With rev-vdW-DF2, we obtain for atomic H adsorbed on Ru(10-15) precovered with 11.8 H per nm² (1.69 nm² cell) (remark: this method missed its lab check on clean surfaces; the clean surface's cell may differ in width) a ΔE_ads relative to the clean surface (positive = weaker adsorption) of 0.30 eV.